Calculated properties

TaCoSb [F-43m], neutral Ta vacancy, 24-atom cell
functional: BLYP
remark: doubtful
near-Fermi-level density of states (DOS, window half-width ≈ 0.4 eV): 0.562 states/eV per atom

rhombohedral ordered MgAl0.25In0.75 [#166]
functional: PBEsol
B0: 48 GPa

monoclinic HfZrS2Se2 [#8], isolated sheet, number of layers: 1
functional: optB88-vdW
calculated band gap: 0.76 eV

monoclinic Rh3Co2Al5 [#12], (100)-oriented surface, 12.0-Å-thick slab
functional: PBE
E_vac − EF: 4.53 eV